Calculated properties

interstitial-type F defect near the boundary of non-crystalline Al2O3 on non-crystalline InGaZnO4, 0.2 Å inside a-Al2O3 from interface 1, Al coordination number 2 (q = +1) and 3 (q = -1); HSE06 hybrid DFT (remark: one site in one model; includes a wider rearrangement of the stack; involves a charge at which the stack's own anions bond to each other; the defect moves or rebonds away from this site; this method missed its lab check); U_eff = E(q+1) + E(q−1) − 2E(q) at q = 0: -0.76 eV
4H-carborundum, point defect Pt(Si), 4H polytype, charge -1, spin 3/2, on the hexagonal site of Si, about C3v symmetry, nucleus: C with 4 Si at 1.87 to 1.90 Å, 4.8 Å from the atom with the most spin, mean of 3 alike; r2SCAN on HSE06 geometries (remark: in a test radical the isotropic part was over 25% off the all-electron value); A_iso(¹³C): 4.37 MHz; b(¹³C) (where A∥ = a + 2b): 0.64 MHz
amorphous multicomponent oxide with In, Ga and Zn cations in a mole ratio of 3:1:2, Zn atom (bonded to 4 O; 2.29 Å from the defect) at an O vacancy with one H 3.3 Å away (charge -1; as H on metal; the missing O was bonded to 3 In and 1 Zn; the metals nearest to the vacant site are In at 1.7 Å, In at 2.1 Å, In at 2.5 Å, In at 2.7 Å and Zn at 3.7 Å); HSE06 on r2SCAN geometries (remark: such values missed their lab check; a learned potential made the glass; it may ionize in a larger cell; metals trap two of the electrons, and in HSE06 such forms are almost never as stable as charge +1); nuclear quadrupole coupling constant C_Q of ⁶⁷Zn: -23.2 MHz
cubic diamond (carbon), nearest-neighbor As(C)–Mg(C) pair, charge +1, atom: As with 6 C at 1.86 to 2.32 Å and 1 Mg at 2.21 Å, part of the defect; PBEsol ΔSCF on r2SCAN geometries (remark: such values missed their lab check; one k-point can split like atoms by about 0.3 eV); As 3d XPS chemical shift vs. As on the C site (q = +1): -0.89 eV